Simulation summary

According to optB88-vdW//r2SCAN+rVV10, the reaction O-H* + Hf(NMe2)4 → O-Hf(NMe2)3* + HNMe2 (Hf(NMe2)4 = tetrakis(dimethylamido)hafnium) at a full inhibitor layer of bis(dimethylamino)dimethylsilane (bound by SiMe2(NMe2)2 + H* → SiC4H12N* + C2H7N; 1.9 per nm²) on amorphous RuO2 film on Ru(0001) bearing 3.8 OH/nm² (model of the native oxide on Ru) (1.57 nm² supercell) (remark: not checked against measurements; its electronic state is in doubt; one patch of a glass that a learned potential made) has a reaction energy to the adsorbed products, relative to the separated reactants of -1.17 eV and an overall reaction energy, separated reactants to separated products of -1.62 eV.
At the optB88-vdW//r2SCAN+rVV10 level, the reaction Hf(NMe2)4 → HfC8H24N4(H)* (in which the surface's O-H bond parts, with what it took from the surface in brackets; Hf(NMe2)4 = tetrakis(dimethylamido)hafnium) at a full inhibitor layer of CF3C2H4SH (bound by CF3C2H4SH + OH* → C3H4SF3* + H2O; 3.3 per nm²) on non-crystalline HfO2 with 6.7 surface OH groups per square nanometer (1.19 nm² supercell) (remark: not checked against measurements; one patch of a glass that a learned potential made) shows a reaction energy to the adsorbed products, relative to the separated reactants of -1.71 eV.
According to HSE06-D3(BJ)//r2SCAN+rVV10, the reaction [C4H12NSi]* + CoCp(CO)2 → [C4H12NSi]Co(C5H5)(CO)* + CO (CoCp(CO)2 = dicarbonyl(cyclopentadienyl)cobalt) at a full inhibitor layer of bis(dimethylamino)dimethylsilane (bound by SiMe2(NMe2)2 + H* → SiC4H12N* + C2H7N; 2.1 per nm²) on amorphous SiO2 with 4.1 OH per nm² (1.45 nm² cell) (remark: not checked against measurements; one patch of a glass that a learned potential made; the slab has a lower form) has a reaction energy to the adsorbed products, relative to the separated reactants of 1.31 eV and an overall reaction energy, separated reactants to separated products of 1.45 eV.
At the rev-vdW-DF2//r2SCAN+rVV10 level, the reaction Ru(tmm)(CO)3 → Ru(tmm)(CO)2* + CO* (Ru(tmm)(CO)3 = tricarbonyl(trimethylenemethane)ruthenium) at a full inhibitor layer of 1,2,4-triazole (bound by triazole → C2H2N3* + ½ H2; 5.4 per nm²) on bare copper(111) (1.48 nm² supercell) (remark: not checked against measurements; the inhibitors move aside, over an unknown barrier) shows a reaction energy to the adsorbed products, relative to the separated reactants of -0.06 eV.
At the HSE06-D3(BJ)//r2SCAN+rVV10 with a ωB97M-V cluster correction level, the reaction Si-H* + MoCl5 → Si-Cl* + MoHCl4 on Si0.5Ge0.5(100)-2×1 surface with one hydrogen atom bonded to each end of every dimer (1.22 nm² supercell) (remark: not checked against measurements; one random arrangement of the alloy) shows a reaction energy to the adsorbed products, relative to the separated reactants of -1.17 eV, an overall reaction energy, separated reactants to separated products of -0.49 eV and a desorption energy E_des of the gas-phase product of 0.68 eV.
According to optB88-vdW//r2SCAN+rVV10, the reaction HfCl4 → HfCl3* + Cl* at a full inhibitor layer of pyridine (bound by pyridine → C5H4N* + ½ H2; 4.2 per nm²), less one molecule per cell, on bare platinum(111) (1.67 nm² supercell) (remark: not checked against measurements; the inhibitors move aside, over an unknown barrier) has a reaction energy to the adsorbed products, relative to the separated reactants of -1.13 eV.
At the optB88-vdW//r2SCAN+rVV10 level, the reaction CCTBA → C12H9Co2O6* + H* (by C-H scission; CCTBA = dicobalt hexacarbonyl tert-butylacetylene) at a full inhibitor layer of butanethiol (bound by BuSH → C4H9S* + ½ H2; 5.7 per nm²), less one molecule per cell, on bare ruthenium(0001) (1.57 nm² supercell) (remark: not checked against measurements) shows a reaction energy to the adsorbed products, relative to the separated reactants of 1.44 eV.
According to optB88-vdW//r2SCAN+rVV10, the reaction O-H* + MoO2Cl2 → O-MoO2Cl* + HCl at a full inhibitor layer of pyridine (bound by pyridine → C5H4N* + H*; 2.0 per nm²), less one molecule per cell, on amorphous MoO3 with 4.1 OH per nm² (a model of molybdenum's native oxide) (1.46 nm² cell) (remark: not checked against measurements; one patch of a glass that a learned potential made) has an overall reaction energy, separated reactants to separated products of -0.71 eV.
According to r2SCAN+rVV10, the reaction Mo(CO)6 → Mo(CO)5* + CO* at a full inhibitor layer of butanoic acid (bound by nPrCOOH → C4H7O2* + ½ H2; 5.6 per nm²), less one molecule per cell, on clean TiN(100) (1.78 nm² supercell) (remark: not checked against measurements; a product has no bond to the surface, and might desorb) has a reaction energy to the adsorbed products, relative to the separated reactants of 0.51 eV.
At the rev-vdW-DF2//r2SCAN+rVV10 level, the reaction MoF6 → MoF4* + F* + F* at a full inhibitor layer of acetic acid (bound by AcOH → C2H3O* + O* + ½ H2; 3.9 per nm²), less one molecule per cell, on bare molybdenum(110) (1.54 nm² supercell) (remark: not checked against measurements; other bonds change too) shows a reaction energy to the adsorbed products, relative to the separated reactants of -1.62 eV.
At the r2SCAN+rVV10 level, the reaction Si(nPr)(OMe)3 → C6H15O3Si* + H* (by C-H scission, on the surface's metal atoms; Si(nPr)(OMe)3 = trimethoxy(propyl)silane) on bare cubic TaN(100), distorted (1.54 nm² cell) (remark: not checked against measurements; a structure isn't fully relaxed; the ideal slab's distortion is peculiar to this cell) shows a reaction energy to the adsorbed products, relative to the separated reactants of -3.63 eV.
At the r2SCAN+rVV10 level, the reaction Ru(tmm)(CO)3 → C7H5O3Ru* + H* (by C-H scission; Ru(tmm)(CO)3 = tricarbonyl(trimethylenemethane)ruthenium) on bare rhodium(111) (0.99 nm² supercell) (remark: not checked against measurements; other bonds change too; r2SCAN+rVV10's magnetism here may be an artefact) shows a reaction energy to the adsorbed products relative to the separated reactants (annealed surface) of -4.17 eV.
At the r2SCAN+rVV10 level, the reaction O-H* + SiMe2(NMe2)2 → O-SiMe2(NMe2)* + HNMe2 (SiMe2(NMe2)2 = bis(dimethylamino)dimethylsilane) on model of the native oxide film on cobalt, wurtzite CoO(0001) with bridging OH at a surface density of 5.7 nm⁻² (1.40 nm² supercell) (remark: not checked against measurements) shows a reaction energy to the adsorbed products, relative to the separated reactants of -1.68 eV, an overall reaction energy, separated reactants to separated products of -1.21 eV and a desorption energy E_des of the gas-phase product of 0.47 eV.
According to r2SCAN+rVV10, the reaction N-H* + MoCp2H2 → N-MoH(C5H5)2* + H2 (MoCp2H2 = bis(cyclopentadienyl)dihydridomolybdenum) at a full inhibitor layer of acetic acid (bound by AcOH + NH2* → C2H3O2* + NH3; 4.3 per nm²), less one molecule per cell, on amorphous Si3N4 with 4.3 NH2 and 4.3 NH per 100 Å² of surface (1.16 nm² supercell) (remark: not checked against measurements; its edge-sharing tetrahedra may be unusually reactive; one patch of a glass that a learned potential made; the slab has a lower form) has a reaction energy to the adsorbed products, relative to the separated reactants of 0.83 eV and an overall reaction energy, separated reactants to separated products of 0.91 eV.
According to optB88-vdW//r2SCAN+rVV10, the reaction Ru(PhEt)(Et-chd) → Ru(PhEt)* + Et-chd (Ru(PhEt)(Et-chd) = (1-ethyl-1,4-cyclohexadiene)(ethylbenzene)ruthenium) on amorphous Al2O3 with a surface F density of 7.2 nm⁻² (1.11 nm² supercell) (remark: not checked against measurements; one patch of a glass that a learned potential made; the slab has a lower form) has a reaction energy to the adsorbed products, relative to the separated reactants of 0.12 eV, an overall reaction energy, separated reactants to separated products of 0.79 eV and a desorption energy E_des of the gas-phase product of 0.67 eV.
According to optB88-vdW//r2SCAN+rVV10, the reaction C4H12NSi* → CH3* + C3H9NSi* at a full inhibitor layer of bis(dimethylamino)dimethylsilane (bound by SiMe2(NMe2)2 → SiC4H12N* + C2H6N*; 1.3 per nm²) on bare tungsten(110) (1.48 nm² supercell) (remark: r2SCAN+rVV10 missed its lab check on layers' densities and losses; the products may lie far above their lowest places) has a reaction energy excluding product desorption of 0.49 eV.
According to r2SCAN+rVV10, the reaction O-H* + Hf(NMe2)4 → O-Hf(NMe2)3* + HNMe2 (with further changes of bonds; Hf(NMe2)4 = tetrakis(dimethylamido)hafnium) on GaN(0001) with every outermost Ga atom capped, 75% by OH and 25% by H2O (1.05 nm² supercell) (remark: not checked against measurements; the polar slab has an unscreened field; the slab has a lower form) has an energy of the separated products relative to the separated reactants, with surface annealing of -4.30 eV.
According to optB88-vdW//r2SCAN+rVV10, the reaction MoCl3(μ-O)* + H2 → MoHCl2(μ-O)* + HCl on Si(100)-(2×1), with one H on each dimer atom, carrying the product of MoOCl4 → MoOCl3* + Cl* (opening one of the surface's Si-Si bonds) (1.18 nm² supercell) (remark: not checked against measurements; the precursor's own reaction is doubtful) has an overall reaction energy, separated reactants to separated products of 1.00 eV.